Simulation summary

formula  symmetry  functional  result
ZnZr(SO4)3  R3c  r²SCAN  NN S–O separation 1.44 Å; NN Zn–O separation 2.05 Å; NN Zr–O separation 2.06 Å
RbIF4  C2/c  r²SCAN  NN I–F separation 2.03 Å; NN Rb–F separation 2.90 Å
sodium yttrium plutonium oxide Na3Y2PuO6  C2/m  r²SCAN  NN Y–O separation 2.29 Å; NN Pu–O separation 2.36 Å; NN Na–O separation 2.47 Å
intermetallic Sr3Pt2  R-3  r²SCAN  NN Pt–Pt separation 2.96 Å; NN Sr–Pt separation 3.05 Å
PaHI2  R3m  r2SCAN+rVV10  NN Pa–H separation 2.30 Å; NN Pa–I separation 3.21 Å
Li2MnGeSe4  Pc  r²SCAN  NN Ge–Se separation 2.36 Å; NN Li–Se separation 2.52 Å; NN Mn–Se separation 2.52 Å
calcium tin telluride CaSn3Te4  Cmmm  r2SCAN+rVV10  NN Ca–Te separation 3.17 Å; NN Sn–Te separation 3.18 Å
Cs2CeBr4Cl2  C2/m  r2SCAN+rVV10  NN Ce–Cl separation 2.61 Å; NN Ce–Br separation 2.78 Å; NN Cs–Cl separation 3.70 Å